compound & space group & system & functional & remark & result \\
\hline
monoclinic Ga2O3 & - & Be_Ga–Ca_Ga pair, charge 0, on the Ga site with 4 O at 1.84 to 1.87 Å and the Ga site with 6 O at 1.94 to 2.08 Å, atom: O with 1 O at 1.51 Å, 1 Be at 1.72 Å, 1 Ga at 2.16 Å and 1 Ca at 2.40 Å, 1.7 Å from the defect & r2SCAN meta-GGA & - & Bader charge of O (ground state) -0.78 e; change in the Bader charge of O (from the perfect crystal) 0.52 e \\
monoclinic HfO2 & P21/c & Mg on Hf's site next to Zr on Hf's site, charge 0 & r2SCAN meta-GGA & - & Bader charge of O (mean over 2 atoms 3.1 Å from the defect's centre) -1.35 e; Bader charge of Hf (one atom 3.2 Å from the defect's centre) 2.63 e; Bader charge of O (one atom 3.4 Å from the defect's centre) -1.38 e; Bader charge of O (one atom 3.5 Å from the defect's centre) -1.36 e; Bader charge of O (one atom 3.7 Å from the defect's centre) -1.31 e; Bader charge of O (mean over 2 atoms 3.8 Å from the defect's centre) -1.36 e \\
hexagonal La2O3(0001) hydroxylated to 10.0 OH groups/nm² & - & surface O atom (bonded to H and La, and to Hf of the adsorbate; donating an H bond to O; 0.2 Å above the adsorbate-free surface's top heavy atom) beside the adsorbed product of the step O-Hf(C5H5)(NMe2)2* + H2O → O-Hf(C5H5)(NMe2)(OH)* + HNMe2 (earlier: HfCp(NMe2)3 binds at O-H and loses NMe2 as HNMe2), coverage 0.83 per nm² & r2SCAN on r2SCAN+rVV10 geometries & one of several forms of this termination; the surface is metastable, as it has a lower form; the product may have lower forms & Bader charge of O (ground state) -1.36 e \\
diamond(111)-H, every outermost C atom singly capped by H & - & O atom (in ClMoO2; bonded to Mo; one of 2 alike) of the adsorbed product of the step C-H* + MoO2Cl2 → C-MoO2Cl* + HCl, coverage 1.14 per nm² & r2SCAN on r2SCAN+rVV10 geometries & the product may have lower forms; less sure, as electrons probably drifted into a level that the hole pulls down & Bader charge of O (with the core hole, counting its charge) -0.54 e; adsorbate's gain of Bader electrons with the core hole (which overstates the charge transfer) 0.53 \\
corundum (Al2O3) & - & C_Al–La_Al pair, charge -1 & r2SCAN meta-GGA & - & Bader charge of O (one atom 3.1 Å from the defect's centre) -1.63 e; Bader charge of O (one atom 3.4 Å from the defect's centre) -1.59 e; Bader charge of O (one atom 3.5 Å from the defect's centre) -1.64 e; Bader charge of Al (one atom 3.6 Å from the defect's centre) 2.50 e; Bader charge of O (one atom 3.8 Å from the defect's centre) -1.63 e; Bader charge of Al (one atom 4.1 Å from the defect's centre) 2.51 e \\
dried a-SiO2 with strained, exposed Si atoms and 1.4 free OH groups per nm² & - & surface O atom (bonded to 2 Si, and to Sn of the adsorbate; 0.7 Å below the adsorbate-free surface's top heavy atom) beside intact adsorbed Sn(NMe2)4, coverage 0.69 per nm² & r2SCAN on r2SCAN+rVV10 geometries & one small patch, and a learned potential made the glass; the surface is metastable, as it has a lower form & Bader charge of O (ground state) -1.50 e; Bader charge of O (with the core hole, counting its charge) -0.91 e \\
Mo(110), with half a layer of O in threefold hollows (2×1) & - & surface O atom (bonded to 3 Mo, and to Mo of the adsorbate; 0.1 Å above the adsorbate-free surface's top heavy atom) beside the adsorbed product of the step MoO2Cl2 → MoO2Cl* + Cl*, coverage 0.89 per nm² & r2SCAN on r2SCAN+rVV10 geometries & the product may have lower forms & Bader charge of O (ground state) -1.12 e; Bader charge of O (with the core hole, counting its charge) -0.77 e \\
(0001) face of AlN with three quarters of its outermost aluminum atoms bound to OH and the remainder to H2O & - & surface O atom (bonded to H and Al; accepting an H bond from O; level with the adsorbate-free surface's top heavy atom) beside reacted acetic acid (split into C2H3O2 (on Al) and H (on O)), coverage 1.00 per nm² & r2SCAN on r2SCAN+rVV10 geometries & the slab has an unscreened polarization field; the surface is metastable, as it has a lower form; other products may be lower & Bader charge of O (ground state) -1.44 e; Bader charge of O (with the core hole, counting its charge) -0.84 e \\
tetragonal SrTiO3 & - & Hg_Ti center, charge -2 & r2SCAN meta-GGA & - & Bader charge of O (mean over 6 atoms 2.2 Å from the defect's centre) -1.22 e; Bader charge of Sr (one atom 3.3 Å from the defect's centre) 1.62 e; Bader charge of Sr (mean over 6 atoms 3.4 Å from the defect's centre) 1.62 e; Bader charge of Sr (one atom 3.5 Å from the defect's centre) 1.62 e; Bader charge of Ti (mean over 5 atoms 3.9 Å from the defect's centre) 2.27 e; Bader charge of Ti (one atom 4.0 Å from the defect's centre) 2.27 e \\
bare β-Si3N4(0001) & - & O atom (bonded to C, and to Si of the surface; accepting an H bond from O) of intact adsorbed hexafluoroacetylacetone (enol), coverage 0.67 per nm² & r2SCAN on r2SCAN+rVV10 geometries & the surface is metastable, as it has a lower form; at best metastable, as a reacted form is lower & Bader charge of O (ground state) -1.28 e; Bader charge of O (with the core hole, counting its charge) -0.76 e; adsorbate's gain of Bader electrons with the core hole (which overstates the charge transfer) 0.36 \\
Ir(111)-(2×2) with 0.25 ML of O in fcc sites & - & O atom (bonded to H and Si, and to Ir of the surface; donating an H bond to O) of intact adsorbed SiMe3(OH), coverage 0.98 per nm² & r2SCAN on r2SCAN+rVV10 geometries & - & Bader charge of O (ground state) -1.39 e; Bader charge of O (with the core hole, counting its charge) -0.91 e; adsorbate's gain of Bader electrons with the core hole (which overstates the charge transfer) 0.30 \\
clean Al(111) surface & - & O atom (in CO; bonded to C) of the adsorbed product of the step CoCp(CO)2 → Co(C5H5)(CO)* + CO*, coverage 0.91 per nm² & r2SCAN on r2SCAN+rVV10 geometries & the product may have lower forms & Bader charge of O (ground state) -1.13 e; Bader charge of O (with the core hole, counting its charge) -0.75 e; adsorbate's gain of Bader electrons with the core hole (which overstates the charge transfer) 1.15 \\
zinc-blende ZnS(110) with 1 H2S per top Zn (⅓ dissociated into SH and H) & - & O atom (in HO2; bonded to H and O; donating an H bond to S) of reacted O3 (split into HO2 (with H from the slab, on S) and HOS (with SH from the slab, on Zn)), coverage 0.82 per nm² & r2SCAN on r2SCAN+rVV10 geometries & the surface is metastable, as it has a lower form; other products may be lower; less sure, as electrons probably drifted into a level that the hole pulls down & Bader charge of O (with the core hole, counting its charge) -0.40 e; adsorbate's gain of Bader electrons with the core hole (which overstates the charge transfer) 0.50 \\
magnesium oxide (MgO) & - & Sc_Mg center, charge +1 & r2SCAN meta-GGA & - & Bader charge of O (mean over 6 atoms 2.1 Å from the defect's centre) -1.60 e; Bader charge of Mg (mean over 10 atoms 3.0 Å from the defect's centre) 1.67 e \\
aluminum arsenide (AlAs) & - & O_As–O_As pair, charge +2, atom: O with 3 Al at 1.89 to 1.93 Å, part of the defect & r2SCAN meta-GGA & - & Bader charge of O (ground state) -1.72 e \\
bare Si(111), with adatoms and rest atoms (2×2) & - & O atom (in ClMoO2; bonded to Mo, and to Si of the surface; one of 2 alike) of reacted MoO2Cl2 (split into ClMoO2 (on Si) and Cl (on Si)), coverage 0.65 per nm² & r2SCAN on r2SCAN+rVV10 geometries & the real surface's full reconstruction is left out; other products may be lower & Bader charge of O (ground state) -1.34 e; range of the initial-state O 1s shifts over the like atoms (highest less lowest) 0.11 eV \\
bixbyite Y2O3 & - & Ca_Y–Zr_Y pair, charge 0, on the Y site with 6 O at 2.28 Å and the Y site with 6 O at 2.25 to 2.33 Å & r2SCAN meta-GGA & - & Bader charge of O (one atom 3.8 Å from the defect's centre) -1.44 e; Bader charge of O (mean over 2 atoms 3.9 Å from the defect's centre) -1.46 e; Bader charge of Y (mean over 2 atoms 4.6 Å from the defect's centre) 2.20 e; Bader charge of Y (one atom 5.2 Å from the defect's centre) 2.20 e \\
gallium arsenide (GaAs) & - & Ga_As–O_As pair, charge -1, atom: O with 3 Ga at 2.01 to 2.03 Å, part of the defect & r2SCAN meta-GGA & - & Bader charge of O (ground state) -1.17 e \\
monoclinic ZrO2 & P2_1/c, No. 14 & Si_Zr–Ta_Zr pair, charge -1 & r2SCAN meta-GGA & - & Bader charge of O (mean over 2 atoms 1.5 Å from the defect's centre) -1.27 e; Bader charge of O (one atom 2.2 Å from the defect's centre) -1.45 e; Bader charge of O (one atom 2.7 Å from the defect's centre) -1.27 e; Bader charge of Zr (one atom 2.8 Å from the defect's centre) 2.64 e; Bader charge of O (one atom 2.9 Å from the defect's centre) -1.33 e; Bader charge of O (one atom 3.0 Å from the defect's centre) -1.34 e \\
clean anatase TiO2(101) & - & surface O atom (bonded to 3 Ti, and to Si of the adsorbate; 0.3 Å below the adsorbate-free surface's top heavy atom) beside intact adsorbed SiF4, coverage 0.86 per nm² & r2SCAN on r2SCAN+rVV10 geometries & at best metastable, as a reacted form is lower & Bader charge of O (ground state) -1.44 e; Bader charge of O (with the core hole, counting its charge) -0.88 e \\
Nb4N3 & I4/mmm & O trapped at a vacancy of N, the lowest of the inequivalent N sites, O next to 6 Nb & r2SCAN meta-GGA & - & Bader charge of O -1.44 e; Bader volume of O 9.8 Å³ \\
clean, distorted cubic TaN(100) surface & - & O atom (bonded to C, and to Ta of the surface) of intact adsorbed CF3COOH, coverage 0.65 per nm² & r2SCAN on r2SCAN+rVV10 geometries & the thin slab distorts; the surface is metastable, as it has a lower form & Bader charge of O (ground state) -1.16 e; Bader charge of O (with the core hole, counting its charge) -0.72 e; adsorbate's gain of Bader electrons with the core hole (which overstates the charge transfer) 0.49 \\
bare Cu(100) & - & O atom (in CO; bonded to C) of reacted W(CO)6 (split into C5O5W (on Cu) and CO (on Cu)), coverage 0.99 per nm² & r2SCAN on r2SCAN+rVV10 geometries & other products may be lower & Bader charge of O (ground state) -1.06 e; Bader charge of O (with the core hole, counting its charge) -0.73 e; adsorbate's gain of Bader electrons with the core hole (which overstates the charge transfer) 1.02 \\
bare Rh(111) & - & O atom (in Cl2MoO; bonded to Mo, and to Rh of the surface) of reacted MoOCl4 (split into Cl2MoO (on Rh) and 2 × Cl (on Rh)), coverage 1.01 per nm² & r2SCAN on r2SCAN+rVV10 geometries & other products may be lower & Bader charge of O (ground state) -0.83 e; Bader charge of O (with the core hole, counting its charge) -0.61 e; adsorbate's gain of Bader electrons with the core hole (which overstates the charge transfer) 0.90 \\
dimerized Ge(100) (2×1) fully covered by OH/H pairs, one per dimer, with the OH groups in line along one side of the row & - & surface O atom (bonded to Ge, and to In of the adsorbate; level with the adsorbate-free surface's top heavy atom) beside the adsorbed product of the step O-H* + InMe3 → O-InMe2* + CH4, coverage 0.78 per nm² & r2SCAN on r2SCAN+rVV10 geometries & the product may have lower forms & Bader charge of O (ground state) -1.24 e; Bader charge of O (with the core hole, counting its charge) -0.77 e \\
clean Co(0001) surface & - & O atom (in C11H10Co2O5; bonded to C; O-C 1.18 Å) of the adsorbed product of the step CCTBA → CO* + C11H10Co2O5* (CCTBA dissociates at its Co-C bond), coverage 1.19 per nm² & r2SCAN on r2SCAN+rVV10 geometries & the product may have lower forms & Bader charge of O (ground state) -1.16 e; Bader charge of O (with the core hole, counting its charge) -0.76 e; adsorbate's gain of Bader electrons with the core hole (which overstates the charge transfer) 0.95 \\
molybdenum carbide (Mo2C) & Pbcn, No. 60 & O interstitial migration, at the highest saddle for diffusion in three dimensions, O next to 4 Mo and 3 C & r2SCAN meta-GGA & - & Bader charge of O -1.12 e; Bader volume of O 8.0 Å³ \\
clean C54 TiSi2(001) surface & - & O atom (bonded to C, and to Si and Ti of the surface; one of 2 alike) of intact adsorbed Mo(CO)6, coverage 0.64 per nm² & r2SCAN on r2SCAN+rVV10 geometries & the thin slab distorts; the surface is metastable, as it has a lower form; at best metastable, as a reacted form is lower & Bader charge of O (ground state) -1.30 e; Bader charge of O (with the core hole, counting its charge) -0.83 e; adsorbate's gain of Bader electrons with the core hole (which overstates the charge transfer) 0.66; range of the initial-state O 1s shifts over the like atoms (highest less lowest) 0.08 eV \\
cubic In2O3 & - & Al_In–Mo_In pair, charge +3, on the In site with 6 O at 2.18 Å and the In site with 6 O at 2.13 to 2.23 Å & r2SCAN meta-GGA & - & Bader charge of O (one atom 1.0 Å from the defect's centre) -1.11 e; Bader charge of O (one atom 2.3 Å from the defect's centre) -1.37 e; Bader charge of O (one atom 2.4 Å from the defect's centre) -1.13 e; Bader charge of O (one atom 2.5 Å from the defect's centre, the lower in value of 2 sorts there) -1.38 e; Bader charge of O (one atom 2.5 Å from the defect's centre, the higher in value of 2 sorts there) -1.14 e; Bader charge of O (one atom 2.7 Å from the defect's centre) -1.38 e \\
hafnium zirconium oxide (HfZrO4) & Pc, No. 7 & Al_Hf–F_O pair, polar orthorhombic phase, Hf and Zr in alternate (001) planes, charge -2, on the O site with 2 Hf at 2.04 to 2.13 Å and 1 Zr at 2.17 Å & r2SCAN meta-GGA & - & Bader charge of O (one atom 2.1 Å from the defect's centre) -1.40 e; Bader charge of O (one atom 2.2 Å from the defect's centre) -1.41 e; Bader charge of O (one atom 2.3 Å from the defect's centre) -1.42 e; Bader charge of O (one atom 2.5 Å from the defect's centre) -1.43 e; Bader charge of O (one atom 2.7 Å from the defect's centre) -1.28 e; Bader charge of O (one atom 2.9 Å from the defect's centre, the lower in value of 2 sorts there) -1.41 e \\
tantalum silicide (TaSi2) & P6_222, No. 180 & oxygen trapped by the silicon vacancy, O next to 1 Si & r2SCAN meta-GGA & - & Bader charge of O -1.49 e; Bader volume of O 11.0 Å³ \\
cuprite (Cu2O) & - & Na_Cu–Zn_Cu pair, charge +1 & r2SCAN meta-GGA & - & Bader charge of O (one atom 0.9 Å from the defect's centre) -1.16 e; Bader charge of Cu (mean over 2 atoms 2.5 Å from the defect's centre) 0.55 e; Bader charge of O (one atom 3.2 Å from the defect's centre) -1.13 e; Bader charge of Cu (mean over 2 atoms 3.3 Å from the defect's centre) 0.55 e; Bader charge of Cu (one atom 3.5 Å from the defect's centre) 0.54 e; Bader charge of O (one atom 3.7 Å from the defect's centre) -1.14 e \\